Cl substituting for Co at the Σ9 (221)[1-10] symmetric tilt grain boundary in fluorite CoSi2, with 0.79 solute atoms per square nanometre by r2SCAN (remark: not checked against measurements) → segregation energy at the most favourable site relative to the corresponding bulk CoSi2 site, negative if bound -0.13 eV